Simulation summary

Within r2SCAN, a neutral vacant Ti site (Va$_{Ti}$) in TiPt$_2$Al in P4/mmm (biaxial ε$_∥$ = -1% on (001), 48 atoms/cell) is found to have an average DOS within approximately ±0.4 eV of the Fermi level of 0.569 states/eV per atom. Within MACE-MPA-0 (machine-learned potential), ZrReSe4 in C2/m (remark: doubtful: it includes the strain energy of another functional's geometry) is found to have a ΔE$_f$ of -0.7 eV atom⁻¹. the ReGaSi (110) surface in P4/nmm (thickness t = 6.7 Å) was studied in vdW-DF-C09 (remark: doubtful: it includes the strain energy of another functional's geometry), where its surface energy per unit area equals 2.5 J/m². Ba$_2$Mg$_6$Si$_3$ in P$\bar{6}$2m was studied in SevenNet-l3i5 (machine-learned potential), where its volume equals 26 A^3/atom. Within EV93, In substituting for Zn (site 3 of 3) in Zn3S2Se in Cmc21 (16.7% In) (remark: doubtful: the moment doesn't fit the electron count, so bands are partly filled on this k-mesh) is found to have a total spin moment m$_s$ of the cell of 0.860 μ_B and a highest spin magnetic moment among all atomic sites of 0.267 μ_B. SrMg$_2$H$_6$ in P$\bar{3}$1m was studied in PET-OMat-S+D3(BJ) (machine-learned potential), where its ΔE$_f$ equals -0.4 eV atom⁻¹. A Cu substitutional on Ag (Cu$_{Ag}$) in φ-AgIn$_2$ in I4/mcm (site fraction 1/8) was studied in PBEsol, where its energy of substitution equals 0.2 eV. Within OFR2, a neutral vacant La site (Va$_{La}$) (next to 3 Bi and 3 Te) in La$_8$Bi$_3$Te$_4$Se in R$\bar{3}$m (32-atom cell, chemical potentials of the pure elements) (remark: doubtful: it includes the strain energy of another functional's geometry) is found to have a formation enthalpy of 2.6 eV.